First-principles data

amino-functionalized (001) facet of monoclinic-phase HfO2, carrying 3.8 NH2 bridges and 3.8 OH bridges per nm², surface Hf atom (bonded to 5 O and N, and to Cl of the adsorbate; 1.3 Å below the adsorbate-free surface's top heavy atom; one of 2 alike) beside intact adsorbed HfCl4, coverage 0.95 per nm² by HSE06 ΔSCF on r²SCAN+rVV10 geometries (remark: its lab check passed, but had no case like this; the surface is metastable, as it has a lower form; less sure for a transition metal in a compound) -> ΔBE(Hf 4f7/2) vs. the substrate peak -0.24 eV